Ti₃MnCo₂ [P4/mmm, No. 123]
functional: r²SCAN
mean interband ε″ (800–2500 nm): 19

CsCuAlF₆ [Imma, No. 74]
functional: r2SCAN+U
average volume of cesium atoms by Bader partitioning: 35.3 Å³
average volume of copper atoms by Bader partitioning: 8.7 Å³
average volume of aluminum atoms by Bader partitioning: 3.0 Å³
average volume of fluorine atoms by Bader partitioning: 13.7 Å³

SrPdS₂ [Cmcm, No. 63]
functional: r²SCAN
Pd 4d electron count per atom (filled states): 8.9
VBM-referenced center of mass of the occupied Pd 4d partial DOS: -2.76 eV
S 3p electron count per atom (filled states): 4.9
VBM-referenced center of mass of the occupied S 3p partial DOS: -2.91 eV

LiCaUF₈ [I4̄, No. 82]
functional: r2SCAN+U
mean Bader charge on lithium atoms: 0.92 e
mean Bader charge on calcium atoms: 1.71 e
mean Bader charge on uranium atoms: 3.23 e
mean Bader charge on fluorine atoms: -0.73 e

Pt₂NiAl [P4/mmm, No. 123]
functional: r²SCAN
magnetic moment per atom: 0.2 Bohr magnetons per atom

Ba₂InO₄ [I4/mmm, No. 139]
functional: HSE
calculated electronic band gap: 0.0 eV

Ti₂GeSi₃ [C222₁, No. 20]
functional: r²SCAN
C_abs/V of a small sphere in water (400–700 nm): 11 μm²/μm³
C_abs/V of a small sphere in water (700–1350 nm): 5.5 μm²/μm³

RhAu₂Bi₈ [C2/m, No. 12]
functional: r2SCAN+rVV10
Rh 4d partial density of states at the Fermi level per eV per Rh atom: 0.50
Au 5d partial density of states at the Fermi level per eV per Au atom: 0.10
Bi 6s partial density of states at the Fermi level per eV per Bi atom: 0.048
Bi 6p partial density of states at the Fermi level per eV per Bi atom: 0.46

TlV(SO4)2 [P-3]
functional: HSE
calculated electronic band gap: 3.3 eV

Pt3Cu2 [P-3m1]
functional: r²SCAN
reflectance (λ = 450 nm): 61 %
reflectance (λ = 550 nm): 67 %
reflectance (λ = 633 nm): 70 %
reflectance (λ = 650 nm): 71 %

Mg₃Rh₂Sn₂ [R3̄m, No. 166]
functional: r²SCAN
calculated electronic band gap: 0.0 eV

SrFeSbO₅ [C2/c, No. 15]
functional: r2SCAN+U
avg. spin mag. moment per Fe (own + induced): 5 μ_B

C15HF11N2O2 [Cmc21]
functional: r2SCAN+rVV10
electric field gradient (EFG) Vzz at hydrogen nuclei: 2.57 ×10²¹ V/m²
quadrupole asymmetry parameter for hydrogen: 0.01
unsigned quadrupole coupling constant (QCC) of H: 0.178 MHz
max. NQR freq. (H): 0.134 MHz
electric field gradient (EFG) Vzz at oxygen nuclei: -14.9 ×10²¹ V/m²
quadrupole asymmetry parameter for oxygen: 0.02

In2TeS4 [I4/m]
functional: r2SCAN+rVV10
rigidity modulus: 18.4 GPa
Young's modulus E: 44.9 GPa
Poisson's ratio: 0.22
mass per unit volume: 4.51 g/cm3
hydrostatic bulk modulus: 25.4 GPa
elastic anisotropy index Aᵁ: 1.3

WMoSe3S [P3m1]
functional: r2SCAN+rVV10
average volume of tungsten atoms by Bader partitioning: 13.6 Å³
average volume of molybdenum atoms by Bader partitioning: 13.6 Å³
average volume of selenium atoms by Bader partitioning: 23.6 Å³
average volume of sulfur atoms by Bader partitioning: 21.8 Å³

Hg₃SnTe₂Cl₆ [C2/m, No. 12], Sn-119 Moessbauer spectrometry
functional: r2SCAN+rVV10
tin isomer shift referenced to SnO₂ or CaSnO₃: 0.71 mm/s
quadrupole splitting (QS) at the Sn site: 0.11 mm/s
electric field gradient (EFG) Vzz at tin nuclei: -1.33 ×10²¹ V/m²
quadrupole asymmetry parameter for tin: 0.29

CaFeSn₃ [I4mm, No. 107]
functional: r²SCAN
mean interband ε″ (800–2500 nm): 39

BaPtAu₃ [P6₃/mmc, No. 194]
functional: r²SCAN
mean Bader charge on barium atoms: 1.42 e
mean Bader charge on platinum atoms: -0.23 e
mean Bader charge on gold atoms: -0.40 e

CaAc4S7 [Cm]
functional: r2SCAN+rVV10
formation energy: -2.5 eV/atom

Na₄MnSbO₆ [P1, No. 1]
functional: r2SCAN+U
width of the fully spin-polarized energy window below the VBM: 1.48 eV
E_CBM(opposite spin) − E_CBM: 0.92 eV

Mg4AuIn2 [I4/mmm]
functional: r²SCAN
reflectance trough wavelength: 480 nm
dip reflectance: 73 %

disodium trisilicate [C2/c, No. 15]
functional: r²SCAN
formation energy: -2.7 eV/atom

CuAu₄Zn₂Al [R3̄m, No. 166]
functional: r²SCAN
Drude plasma frequency: 8.46 eV
Fermi velocity vF (rms): 13.3 ×10⁵ m/s
bulk resistivity × electron mean free path: 9.45 ×10⁻¹⁶ Ω m²
smallest intraband plasma frequency: 7.88 eV
maximum plasma energy ħω_p: 8.74 eV
figure of merit ρλ along the optimal transport axis: 8.82 ×10⁻¹⁶ Ω m²

YAg₇Ga₅ [Imm2, No. 44]
functional: r²SCAN
unscreened Drude ħω_p: 4.38 eV
minimum Drude plasma frequency over polarization directions: 4.18 eV
lowest bulk plasmon energy: 10.91 eV
−Re(ε)/Im(ε) at a wavelength of 633 nm: 0.74
solar absorptivity of the opaque material: 29 %
daylight transmission at 10 nm thickness: 20 %

La₂Y₂CSb₂ [I4/mmm, No. 139]
functional: r2SCAN+rVV10
net μ_spin (SOC): 1.05 μB per formula unit

Hf₅Mn₄In [P4/mmm, No. 123]
functional: r²SCAN
(ρλ)_max (worst transport axis): 203 ×10⁻¹⁶ Ω m²

Ca₂HfNbN₄ [P2/m, No. 10]
functional: r²SCAN
single-crystal elastic constant C44: 138 GPa
single-crystal elastic constant C55: 135 GPa
single-crystal elastic constant C66: 157 GPa
single-crystal elastic constant C15: -11.3 GPa
single-crystal elastic constant C25: 13.1 GPa
single-crystal elastic constant C35: -1.9 GPa

RaAtF [P4/nmm, No. 129]
functional: r2SCAN+rVV10
average volume of radium atoms by Bader partitioning: 29.5 Å³
average volume of astatine atoms by Bader partitioning: 51.4 Å³
average volume of fluorine atoms by Bader partitioning: 15.3 Å³

In₅Sn₄Bi [P4/mmm, No. 123]
functional: r²SCAN
DOS at the Fermi level (SOC included): 0.49 per eV per atom

Ga₂ZrBr₆ [P2₁/c, No. 14]
functional: r2SCAN + spin-orbit coupling
spin splitting of the valence band: 0.00 meV
valence-band linear Rashba/Dresselhaus spin-splitting coefficient: 0.00 eV Å
conduction-band spin splitting: 0.00 meV
k-linear conduction-band spin-splitting coefficient: 0.00 eV Å

BiFeVO₅ [P1̄, No. 2]
functional: r2SCAN+U
ratio of bulk to shear moduli (K/G): 1.80
longitudinal speed of sound: 4.11 km/s
shear wave velocity: 2.32 km/s
Debye sound velocity vD: 2.58 km/s
Debye temperature TD: 320 K
minimum lattice thermal conductivity κ_min: 0.85 W m⁻¹ K⁻¹

Sc₄Mo₂Si₃C₃ [C2/c, No. 15]
functional: r²SCAN
nearest-neighbour Mo–C distance: 2.08 Å
nearest-neighbour Sc–C distance: 2.27 Å
Si–Si nearest-neighbor distance: 2.48 Å